Calculated properties

Crystal & Symmetry & Case & Functional & Result \\
\hline
BaLa5Bi6 & C2/m & - & r2SCAN, with independent particles & film's extinction coefficient k at 193 nm 2.22; film's refractive index n at 193 nm 1.15; thickness for an optical density of 3 at 193 nm 50 nm \\
Ba3SrNb2O9 & P63/m & - & MPB, on r2SCAN with the gap of HSE06 & shortest wavelength at which a waveguide's dispersion is anomalous 619 nm \\
Ag2InAlSe4 & I-4 & - & DFT-r2SCAN & volume 26.3 Å³/atom \\
Y2Pt2In & P4/mbm & - & DFT-PBEsol & resistivity at 300 K of a square wire 8 nm wide, with spin-orbit coupling 44.4 μΩ cm \\
GaAlO3 & R-3 & temperature: 300, grain: 20 & Boltzmann equation in r2SCAN & mean lattice thermal conductivity at 300 K by the Boltzmann equation in r2SCAN 15.92 W/(m K); lattice thermal conductivity in its worst direction at 300 K by the Boltzmann equation in r2SCAN 15.14 W/(m K); ratio of the best direction's lattice thermal conductivity to the worst's at 300 K by the Boltzmann equation in r2SCAN 1.15; mean width of the phonons, as a share of their frequency, at 300 K by the Boltzmann equation in r2SCAN 1.26 %; share of the lattice thermal conductivity that is tunnelling between modes at 300 K by the Boltzmann equation in r2SCAN 2.87 %; mean lattice thermal conductivity in r2SCAN at 300 K in grains of 20 nm 5.67 W/(m K) \\
stillwellite-type lead borophosphate & - & - & DFT-HSE06 & theoretical band gap 6.06 eV \\
strontium zinc oxysulfide & P63mc & - & DFT-r2SCAN & net magnetic moment 0.00 μB/atom \\
Sr2PdCd3 & Cm & spin-orbit: if heavy & DFT-r2SCAN & phonon-limited resistivity at 300 K along the best direction 23.04 μΩ cm; ratio of the highest to the lowest resistivity by direction 2.34; phonon-limited resistivity at 77 K by Ziman's formula in r2SCAN, with any correction for spin-orbit coupling 7.67 μΩ cm; rise of the phonon-limited resistivity with temperature at 300 K in r2SCAN, with any correction for spin-orbit coupling 0.340 % per K; Drude lifetime of the electrons at 300 K in r2SCAN, with any correction for spin-orbit coupling 8.3 fs; plasma energy in r2SCAN, with any correction for spin-orbit coupling 4.15 eV \\
Zr9Cr4Fe & P63/mmc & - & DFT-r2SCAN & ratio of the second-greatest to the greatest of the three principal plasma energies 0.82; share of sunlight that a flat surface absorbs 40 %; transmittance of daylight through a film 200 nm thick 0.00 %; plasmonic quality −ε1/ε2 at 555 nm 0.11; reflectance at 555 nm 57 %; contrast of the reflectance between polarisations at 555 nm 0 points \\
Ba2PrInTe5 & Cmc21 & - & DFT-HSE06 & mean mass of the heavier carrier in HSE06 0.719 mₑ \\
Sc4AgCd3 & P4/mmm & - & DFT-r2SCAN & formation energy -0.31 eV/atom \\
Hf2V2C3 & C2/m & - & DFT-r2SCAN & density 9.71 g/cm³; energy above competing phases 23 meV/atom; states at Fermi level 0.37 per eV per atom \\
La5Se4Br & R-3m & - & Meep, on r2SCAN & wire-grid extinction ratio at 365 nm 2.2 dB; wire-grid transmittance at 365 nm 70 % \\
CuMg2V2O8 & P21/c & - & r2SCAN+U, with HSE06's ε∞ & static dielectric constant 9.1 \\
strontium orthoplumbate & Pbam & - & AMSET (on r2SCAN's bands) & mobility of electrons in the photodiode 63.4 cm²/(V s); mobility of holes in the photodiode 2.6 cm²/(V s) \\
Dy4SnTe3 & I4/mmm & - & r2SCAN+rVV10 & ratio of the second-greatest to the greatest of the three principal plasma energies 1; share of sunlight that a flat surface absorbs 58 %; transmittance of daylight through a film 10 nm thick 44 %; plasmonic quality −ε1/ε2 at 1064 nm 0.59; reflectance at 1064 nm 51 %; contrast of the reflectance between polarisations at 1064 nm 1 points \\